DFT results

When Cs₂NaCoC₆N₆ (Fm3̄m, #225) is calculated with AK13 (remark: doubtful), the hole eff. mass (directional harmonic avg.) is 8.593 m₀.